First-principles data

FeB-type TiSi (space group Pnma), (100) surface, 9.8 Å film / DFT (LDA) (remark: doubtful: it includes the strain energy of another functional's geometry) / surface energy per unit area: 2.62 J/m²
Cd₄S₃Te(112̄0) slab (space group R3̄m, #166), d_slab = 7.8 Å / DFT (r2SCAN) / surface energy per unit area: 0.51 J/m²
Ni₃Pd₂(100) slab (space group C2/m, #12), d_slab = 3.7 Å / DFT-PBE / surface energy per unit area: 1.81 J/m²
KFeCl3 (space group Pnma), (001) surface, 21.3 Å film / DFT (LDA) (remark: doubtful: it includes the strain energy of another functional's geometry) / surface energy per unit area: 0.36 J/m²
rutile molybdenum dioxide(001) slab (space group P4₂/mnm, #136), d_slab = 7.9 Å / DFT-PBEsol / surface energy per unit area: 1.27 J/m²
Ga₈LaNa(010) slab (space group C2/m, #12), d_slab = 6.6 Å / PET-OMAD-S (machine-learned potential) / surface energy per unit area: 0.68 J/m²
rock-salt KCl (space group Fm-3m), (110) surface, 15.8 Å film / PBE+D3(BJ)-ATM / surface energy per unit area: 0.36 J/m² [observed: KCl (Fm-3m): surface energy = 0.11 J/m² (298 K)]
In₃Ni₂(0001) slab (space group P3̄m1, #164), d_slab = 15.8 Å / DFT (LDA) (remark: doubtful: it includes the strain energy of another functional's geometry) / surface energy per unit area: 1.36 J/m²
rammelsbergite (nickel diarsenide), (010) surface, d_slab = 14.4 Å / PET-OMat-S (machine-learned potential) / surface energy per unit area: 0.91 J/m²
Mg₄Se₃Te(010) slab (space group Cm, #8), d_slab = 6.4 Å / DFT (LDA) (remark: doubtful: it includes the strain energy of another functional's geometry) / surface energy per unit area: 0.58 J/m²
zinc blende mercury selenide(110) slab (space group F4̄3m, #216), d_slab = 8.7 Å / SCAN (remark: doubtful: it includes the strain energy of another functional's geometry) / surface energy per unit area: 0.16 J/m²
LiInO(110) slab (space group P4/mmm, #123), d_slab = 8.3 Å / DFT (LDA) / surface energy per unit area: 0.62 J/m²
wurtzite zinc sulfide(101̄0) slab (space group P6₃mc, #186), d_slab = 13.1 Å / PET-MAD-S 1.6+D3(BJ) (machine-learned potential) / surface energy per unit area: 0.66 J/m²
zhangpeishanite (BaFCl), (100) surface, d_slab = 6.6 Å / rev-vdW-DF2 (remark: doubtful: it includes the strain energy of another functional's geometry) / surface energy per unit area: 0.60 J/m²
wolframite-type scandium tantalate(001) slab, d_slab = 7.7 Å / MACE-MPA-0 (machine-learned potential) / surface energy per unit area: 1.29 J/m²
VNb₂ScB₄(010) slab (space group Amm2, #38), d_slab = 6.6 Å / RPBE (remark: doubtful: it includes the strain energy of another functional's geometry) / surface energy per unit area: 3.12 J/m²
Cd₂MgO₃(101̄0) slab (space group P3̄m1, #164), d_slab = 5.6 Å / DFT-PBEsol / surface energy per unit area: 1.62 J/m²
tetragonal GeS2 (space group I-42d), (110) surface, 13.8 Å film / DFT-PBEsol / surface energy per unit area: 0.60 J/m²
FeSi-type PtAl(001) slab, d_slab = 9.7 Å / DFT-PBEsol / surface energy per unit area: 1.65 J/m²
potassium tetrachloroaurate(100) slab (space group I4/mcm, #140), d_slab = 10.6 Å / DFT (LDA) / surface energy per unit area: 0.17 J/m²
Ta2AsP (space group Imm2), (010) surface, 5.1 Å film / DFT (LDA) (remark: doubtful: it includes the strain energy of another functional's geometry) / surface energy per unit area: 3.02 J/m²
magnesium phosphide(111) slab (space group Pn3̄m, #224), d_slab = 3.5 Å / DFT (r2SCAN) / surface energy per unit area: 0.60 J/m²
InAuPdPt(110) slab (space group Pmm2, #25), d_slab = 4.8 Å / DFT-PBE / surface energy per unit area: 0.88 J/m²
cubic tantalum carbide(110) slab, d_slab = 11.0 Å / DFT-PBEsol / surface energy per unit area: 3.61 J/m² [observed: TaC (phase not stated): mean surface energy = 1.29 J/m² (1373 K)]